DFT results

When the reaction O-H* + HfCpCl3 → O-HfCl3* + CpH (HfCpCl3 = trichloro(cyclopentadienyl)hafnium) on amorphous TiO2 with 4.1 OH per nm² (1.46 nm² cell) is calculated with r2SCAN+rVV10 (remark: one patch of a glass that a learned potential made), the QTAIM charge of the reacting H atom at the transition state is 0.41 e and the QTAIM charge of the reacting Hf atom at the transition state is 2.52 e.
We ran r2SCAN+rVV10 on the reaction O-H* + Si(OH)(OtBu)3 → O-Si(OtBu)3* + H2O (Si(OH)(OtBu)3 = tris(tert-butoxy)(hydroxy)silane) on amorphous SiO2 with 4.1 OH per nm² (1.45 nm² cell) (remark: one patch of a glass that a learned potential made; the slab has a lower form) and found that its QTAIM charge of the reacting H atom at the transition state is 0.66 e and its QTAIM charge of the reacting Si atom at the transition state is 3.32 e.
We ran r2SCAN+rVV10 on the reaction O-H* + HfCl4 → O-HfCl3* + HCl at a full inhibitor layer of butylamine (bound by BuNH2 + OH* → C4H10N* + H2O; 4.2 per nm²), less one molecule per cell, on amorphous HfO2 film surface with an areal OH density of 6.7/nm² (simulation cell cross-section 1.19 nm²) (remark: an unconfirmed saddle; one patch of a glass that a learned potential made) and found that its QTAIM charge of the reacting H atom at the transition state is 0.36 e, its QTAIM charge of the reacting Hf atom at the transition state is 2.54 e and its QTAIM charge of the reacting Cl atom at the transition state is -0.34 e.
When the reaction O-H* + Hf(OtBu)4 → O-Hf(OtBu)3* + tBuOH (Hf(OtBu)4 = tetrakis(tert-butoxo)hafnium) on β-Si3N4(0001) with 6.0 × 10¹⁴ cm⁻² OH and 6.0 × 10¹⁴ cm⁻² NH (simulation cell cross-section 1.50 nm²) is calculated with r2SCAN+rVV10 (remark: the slab has a lower form), the QTAIM charge of the reacting H atom at the transition state is 0.64 e and the QTAIM charge of the reacting Hf atom at the transition state is 2.65 e.